{"compound": "Pb2Ge3Si3", "space_group": "Amm2", "method": "GGA-PBEsol", "formation energy [eV per atom]": 0.27}
{"compound": "Ta2Nb2CN", "space_group": "#156", "method": "RPA@r²SCAN", "formation energy [eV per atom]": -0.77}
{"compound": "HfZrTi2As2", "space_group": "#107", "method": "TPSS", "remark": "doubtful: it includes the strain energy of another functional's geometry", "formation energy [eV per atom]": -1.01}
{"compound": "Ti2MoNi", "space_group": "#123", "method": "r²SCAN", "formation energy [eV per atom]": -0.27}
{"compound": "cobalt digermanide (CoGe2)", "space_group": "#58", "method": "r²SCAN", "formation energy [eV per atom]": 0.07}
{"compound": "erbium aluminate (ErAlO3)", "space_group": "#167", "method": "SevenNet-0 (machine-learned potential)", "formation energy [eV per atom]": -3.34}
{"compound": "Y2PdAg", "space_group": "#123", "method": "MS1", "formation energy [eV per atom]": -0.68}
{"compound": "YSc2In3Se6", "space_group": "#12", "method": "HSE", "formation energy [eV per atom]": -1.39}
{"compound": "Pb3MgSe2Te2", "space_group": "#160", "method": "GGA-PBEsol", "formation energy [eV per atom]": -0.57}
{"compound": "TlCdFI2", "space_group": "#11", "method": "HSE", "remark": "doubtful: it includes the strain energy of another functional's geometry", "formation energy [eV per atom]": -1.20}
{"compound": "HfZr2Co6Sn3", "space_group": "#71", "method": "PET-OMat-S (machine-learned potential)", "formation energy [eV per atom]": -0.40}
{"compound": "ZrTi2VN4", "space_group": "R3m", "method": "rSCAN", "remark": "doubtful: it includes the strain energy of another functional's geometry", "formation energy [eV per atom]": -1.73}
{"compound": "Hf2MnFeRu4", "space_group": "#139", "method": "HSE", "formation energy [eV per atom]": -0.52}
{"compound": "Mg3ZnY2Si4", "space_group": "#69", "method": "GGA-PBEsol", "formation energy [eV per atom]": -0.41}
{"compound": "Ca6AgAuGa4", "space_group": "#139", "method": "GGA-PBEsol", "formation energy [eV per atom]": -0.48}
{"compound": "CdCu4", "space_group": "I4/m", "method": "PET-OMAD-S (machine-learned potential)", "formation energy [eV per atom]": 0.05}
{"compound": "Au5In", "space_group": "P-6m2", "method": "r²SCAN", "formation energy [eV per atom]": 0.01}
{"compound": "Ni6SnAs", "space_group": "#123", "method": "GGA-PBEsol", "formation energy [eV per atom]": -0.22}
{"compound": "CoNiVSi3", "space_group": "I212121", "method": "AM05", "formation energy [eV per atom]": -0.53}
{"compound": "TiTaMo2", "space_group": "#216", "method": "GGA-PBEsol", "formation energy [eV per atom]": -0.07}
{"compound": "strontium metaniobate (SrNb2O6)", "space_group": "#12", "method": "GGA-PBEsol", "formation energy [eV per atom]": -2.96}
{"compound": "La2SeSCl2", "space_group": "#31", "method": "r²SCAN", "formation energy [eV per atom]": -2.59}
{"compound": "LaRuGe3", "space_group": "#107", "method": "DFT-LDA", "formation energy [eV per atom]": -0.67}
{"compound": "Ra2LuBiO6", "space_group": "#225", "method": "GGA-PBEsol", "formation energy [eV per atom]": -2.45}
{"compound": "Ba2Cd2Au4LiZn", "space_group": "#21", "method": "PET-MAD-S 1.6 (machine-learned potential)", "formation energy [eV per atom]": -0.58}
{"compound": "La7In", "space_group": "#225", "method": "GGA-PBEsol", "formation energy [eV per atom]": -0.14}
{"compound": "Hf2Zr2CN3", "space_group": "Pmm2", "method": "r²SCAN", "formation energy [eV per atom]": -1.76}
{"compound": "Hf2ZrNbN4", "space_group": "#156", "method": "rev-vdW-DF2", "remark": "doubtful: it includes the strain energy of another functional's geometry", "formation energy [eV per atom]": -1.86}
{"compound": "Ti2ZrNi", "space_group": "#123", "method": "r²SCAN", "formation energy [eV per atom]": -0.15}
{"compound": "ReAlGe", "space_group": "#129", "method": "vdW-DF3-opt1", "remark": "doubtful: it includes the strain energy of another functional's geometry", "formation energy [eV per atom]": -0.21}
{"compound": "NiCuGa", "space_group": "#38", "method": "GGA-PBEsol", "formation energy [eV per atom]": -0.16}
{"compound": "spinel nickel germanate", "method": "r²SCAN+rVV10", "formation energy [eV per atom]": -1.55}